{"compound": "triclinic ordered K0.5Na0.5SbSe2", "space_group": "P-1, no. 2", "method": "r2SCAN+rVV10", "magnetic moment per atom [μ_B/atom]": 0.00}
{"compound": "orthorhombic AlO4Sb", "space_group": "Cmmm, no. 65", "method": "r2SCAN", "magnetic moment per atom [μ_B/atom]": 0.00}
{"compound": "Cu6Cr3RhMo4O24", "space_group": "C2/c", "method": "r2SCAN", "magnetic moment per atom [μ_B/atom]": 0.08}
{"compound": "monoclinic AgLi2TaTe4", "space_group": "P2/m, no. 10", "method": "r2SCAN", "magnetic moment per atom [μ_B/atom]": 0.00}